Calculations on a Fe interstitial in zinc-blende Si0.5Ge0.5 (an ordered alloy, charge 0, spin 1, about Td symmetry, nucleus: Fe with 4 Si at 2.41 to 2.42 Å and 6 Ge at 2.80 to 2.81 Å, part of the defect and with the most spin) with DD-PBE0 on HSE06 geometries yield a net spin on the atom (in its Voronoi cell) of 2.099 electrons.

With DD-PBE0 on HSE06 geometries, we obtain for a defect pair of a native Si interstitial and a Sb substitutional in diamond cubic Si (charge 0, spin 1/2, about Cs symmetry, nucleus: Si with 4 Si at 2.33 to 2.40 Å, 3.21 Å from the atom with the most spin, mean of 2 alike) a net spin on the atom (in its Voronoi cell) of 0.020 electrons.

With r2SCAN on HSE06 geometries, we obtain for a defect pair of a substitutional F impurity at the O site and a substitutional F impurity at the O site in low quartz (O2Si) (charge +1, spin 1/2, about C1 symmetry, nucleus: F with 2 Si at 1.68 to 1.86 Å, part of the defect, 4.56 Å from the atom with the most spin) (remark: this charge is never the stable one) a net spin on the atom (in its Voronoi cell) of 0.001 electrons.

With HSE, we obtain for a defect pair of a F interstitial and a substitutional N impurity at the C site in 4H-CSi (4H polytype, charge +1, spin 1/2, on the quasi-cubic site of C, about Cs symmetry, nucleus: Si with 4 C at 1.87 to 1.88 Å, 3.94 Å from the atom with the most spin, mean of 2 alike) (remark: this charge is never the stable one) a net spin on the atom (in its Voronoi cell) of 0.007 electrons, a net s spin on the atom (in its PAW sphere) of 0.001 electrons, a net p spin on the atom (in its PAW sphere) of 0.003 electrons and a net d spin on the atom (in its PAW sphere) of 0.002 electrons.

With HSE, we obtain for a Si-site vacancy in beta-N4Si3 (P63/m, no. 176) (charge -1, spin 1/2, about C1 symmetry, nucleus: Si with 4 N at 1.73 to 1.74 Å, 3.92 Å from the atom with the most spin) a net spin on the atom (in its Voronoi cell) of 0.003 electrons and a net d spin on the atom (in its PAW sphere) of 0.002 electrons.

Calculations on a defect pair of a H interstitial and a F interstitial in monoclinic HfO2 (P21/c, no. 14) (charge -1, spin 1/2, about C1 symmetry, nucleus: Hf with 7 O at 2.05 to 2.22 Å, 3.39 Å from the atom with the most spin) with r2SCAN on HSE06 geometries (remark: this charge is never the stable one) yield a net spin on the atom (in its Voronoi cell) of 0.033 electrons.

With DD-PBE0 on HSE06 geometries, we obtain for a Ga-site vacancy in zinc-blende GaP (charge -2, spin 1/2, about C3v symmetry, nucleus: Ga with 4 P at 2.33 to 2.40 Å, 5.8 Å from the atom with the most spin, mean of 3 alike) a net spin on the atom (in its Voronoi cell) of 0.011 electrons.

Calculations on interstitial H in monoclinic ZrO2 (P21/c) (charge 0, spin 1/2, about C1 symmetry, nucleus: Zr with 7 O at 2.05 to 2.29 Å, 3.32 Å from the atom with the most spin) with HSE (remark: this charge is never the stable one) yield a net spin on the atom (in its Voronoi cell) of 0.051 electrons, a net s spin on the atom (in its PAW sphere) of 0.003 electrons and a net d spin on the atom (in its PAW sphere) of 0.034 electrons.

With r2SCAN on HSE06 geometries, we obtain for F on N's site next to a vacancy of Ga in wurtzite GaN (P63mc) (charge +1, spin 1, about Cs symmetry, nucleus: F with 3 Ga at 2.08 to 2.11 Å, part of the defect, 3.6 Å from the atom with the most spin) (remark: the ground state is unsure) a net spin on the atom (in its Voronoi cell) of 0.000 electrons.

Calculations on a defect pair of a Ga-site vacancy and an As-site vacancy in zinc-blende AsGa (charge +1, spin 1/2, about Cs symmetry, nucleus: As with 4 Ga at 2.45 to 2.47 Å, 4.06 Å from the atom with the most spin) with DD-PBE0 on HSE06 geometries (remark: sensitive to the k-mesh) yield a net spin on the atom (in its Voronoi cell) of 0.041 electrons.

Calculations on N on O's site next to interstitial H in Si2N2O (Cmc21) (charge +1, spin 1/2, about Cs symmetry, nucleus: Si with 4 N at 1.70 to 1.78 Å, 1.78 Å from the atom with the most spin, mean of 2 alike) with PBEsol on HSE06 geometries yield a net spin on the atom (in its Voronoi cell) of -0.007 electrons.

With PBEsol on HSE06 geometries, we obtain for a Hf-site vacancy in HfO4Si (I41/amd, no. 141) (charge -3, spin 1/2, about Cs symmetry, nucleus: Hf with 8 O at 1.96 to 2.36 Å, 2.35 Å from the atom with the most spin) (remark: this charge is never the stable one) a net spin on the atom (in its Voronoi cell) of -0.007 electrons.

With PBEsol on HSE06 geometries, we obtain for a substitutional Al impurity at the In site in bixbyite In2O3 (Ia-3, no. 206) (charge +1, spin 1/2, on the In site with 6 O at a mean 2.19 Å, about C2 symmetry, nucleus: Al with 6 O at 1.93 to 2.00 Å, part of the defect, 1.93 Å from the atom with the most spin) a net spin on the atom (in its Voronoi cell) of -0.008 electrons.

Calculations on Fe on Sn's site in rutile SnO2 (P42/mnm) (charge 0, spin 2, about D2h symmetry, nucleus: Sn with 6 O at 2.04 to 2.08 Å, 3.7 Å from the atom with the most spin, mean of 4 alike) with r2SCAN on HSE06 geometries yield a net spin on the atom (in its Voronoi cell) of 0.003 electrons.